Crystal	Symmetry	Case	Method	Remark	Result
bilayer Ag2IF(H2O)	-	-	r2SCAN+rVV10	this method failed a lab check: normal stiffness	normal interface stiffness (Knn) 84.6 GPa/nm
Cu2ZnSnSe3S	Cm, #8	-	DFT-r2SCAN	-	root mean square displacement (RMSD) of Sn along the crystallographic a axis at 298 K 0.097 Å; rms displacement of Sn along the b axis at 298 K 0.096 Å; u_rms of Sn along c at 298 K 0.096 Å; root mean square displacement (RMSD) of Se along the crystallographic a axis at 298 K 0.103 Å; rms displacement of Se along the b axis at 298 K 0.099 Å; u_rms of Se along c at 298 K 0.098 Å
CsKFe2I8	C2/m, #12	-	r2SCAN+U+rVV10	-	magnitude of ms(Fe) with SOC 3.81 Bohr magnetons
Ga3AlP4	P-43m, #215	gallium interstitial	r2SCAN with HSE06 band edges	further charges may be stable	ε(3+/+) − Ev 0.74 eV; Ec − ε(3+/+) 1.56 eV
Rb3Y3USe8	R-3m, #166	-	r2SCAN+rVV10	-	magnetization 0.048 T
Cd4TeS3	R3m	-	r2SCAN + SOC	The undoped crystal's own electrons and holes change the coefficient by 10 μV/K or more up to 10¹⁹ per cm³ at 300 K, up to 10¹⁹ at 600 K and up to 10²⁰ at 900 K, and the second set's often at heavier doping and lower temperature too. Those values, of which some even have their sign reversed, hang on the gap, and on giving electrons and holes the same relaxation time. r2SCAN usually makes a gap too narrow. HSE06 gives these bands a gap of 0.37 eV	intrinsic Saa(300 K) 15 uV/K
KAu3S2	P-3m1	-	r2SCAN+rVV10	-	principal component of the electric field gradient at the gold site -41.6 ×10²¹ V/m²; EFG asymmetry parameter η at the Au site 0.14
WMn3Pt12	P4/mmm, #123	-	r2SCAN + SOC	-	MAE density -1.66 MJ/m³; magnetic anisotropy ΔE -0.83 meV per magnetic atom
Ca3AuSn3Ge2	P-62m, #189	-	DFT-r2SCAN	-	principal component of the electric field gradient at the gold site -6.02 ×10²¹ V/m²; EFG asymmetry parameter η at the Au site 0.00
kotulskite (PdTe)	-	-	DFT-r2SCAN	-	position of the lowest plasmon resonance 13.23 eV; spectral width of the hyperbolic regime 0.00 eV
BaSr6Au3	P21/m, #11	-	DFT-r2SCAN	-	magnetic moment per atom 0.0 μB/atom
CuF3	Im-3, #204	at 300 K	DFT-r2SCAN	-	four-phonon percentage of the total scattering rate of heat-carrying phonons 8; percent of lattice heat conduction due to interband phonon tunneling 7